Computed values

NOI (C2/m) | r²SCAN+rVV10 | crystallographic density Dx 3.78 g/cm3 | decomposition energy (negative if stable) 323 meV per atom | cohesive energy 2.86 eV/atom
LiInSe2 (Pna21) | HSE | calculated electronic band gap 2.62 eV [measured: band gap = 2.86 eV]
BeBa2As2 (No. 58) | HSE | calculated electronic band gap 0.90 eV
L12 Rh3Ta (No. 221) | r²SCAN | ratio of the DOS at EF to the average DOS on the emptier side 1.14 | mean DOS on the emptier side of the Fermi level 0.41 per eV per atom